DFT results

Formula, Case, Functional, Remark, Result
Si vacancy (V_Si) near the SiO2/4H-SiC(1-100) interface, "interface 2, 5.6 Å deep in SiC (4H polytype), site with C coordination number 4", TASK, one site in one model; the same calculation in HSE06 missed its lab check, "trap energy ET − EV for the -1/-2 transition, with EV of 4H-SiC 2.03 eV; trap energy ET − EV for the -2/-3 transition, with EV of 4H-SiC 2.48 eV"
near-interfacial Si-site C in the Al2O3/4H-SiC(0001) system, "4H-SiC(000-1)/Al2O3, C face, interface 2, 0.6 Å inside the SiC, site coordination 4 C", TASK, one site in one model; a metastable level in HSE06; includes a wider rearrangement of the stack; the same calculation in HSE06 missed its lab check, "trap energy ET − EV for the +2/-1 transition, with EV of 4H-SiC 1.12 eV; trap energy ET − EV for the +1/0 transition, with EV of 4H-SiC 1.52 eV; trap energy ET − EV for the 0/-1 transition, with EV of 4H-SiC 0.54 eV"